Calculated properties

| Compound | Symmetry | Case | Method | Mean atomic volume [A^3/atom] |
|---|---|---|---|---|
| Ba2GaSbO6 | Fm-3m, No. 225 | - | PET-MAD-S 1.6 (machine-learned potential) | 13 |
| In5AlP5Sb | Pmm2, No. 25 | - | MACE-MPA-0 (machine-learned potential) | 27 |
| Cs3In3As2 | R-3m, No. 166 | - | PBEsol | 33 |
| Ag2F3 | R-3c, No. 167 | initial symmetry R-3c | PBEsol | 14 |